First-principles data

(0001)-oriented wurtzite Al₀.₆₇Sc₀.₃₃N between shorted (110)-oriented molybdenum electrodes, 8 cation planes thick, ordered alloy with zigzag chains of the rarer cation, bcc Mo strained to fit the film, abrupt single-domain model, with 1 N added for each outermost cation at its top interface, polarized toward the top interface | LDA on r2SCAN+rVV10 geometries (remark: not checked against measurements; includes any change in the interface's reconstruction) | energy relative to the stoichiometric interface (N₂ reference at 0 K, uncorrected): -2.14 eV per N added
(0001)-oriented wurtzite Al₀.₆₇Sc₀.₃₃N between shorted (111)-oriented platinum electrodes, 8 cation planes thick, ordered alloy with zigzag chains of the rarer cation, fcc Pt strained to fit the film, abrupt single-domain model, with 2/3 N added for each outermost cation at its top interface, polarized toward the top interface | PBEsol with a finer k-mesh on r2SCAN+rVV10 geometries (remark: not checked against measurements; includes any change in the interface's reconstruction) | energy relative to the stoichiometric interface (N₂ reference at 0 K, uncorrected): 0.49 eV per N added